Calculated properties

[PBEsol] hafnium zirconium platinum sulfide (Hf2ZrPtS8), ultrathin sheet: valence band maximum below the vacuum level = 6.21 eV
[PBEsol] Co-Pt-Ni compound CoPt2Ni [Pmmm, orthorhombic]: average DOS within approximately ±0.4 eV of the Fermi level = 1.278 states/eV per atom, spin polarization near EF = -40.33 %, GH = 118.8 GPa, Hill Young's modulus EH = 308.4 GPa, largest local magnetic moment (spin contribution) = 1.885 μB, Poisson's ratio from the Hill-averaged bulk and shear moduli = 0.298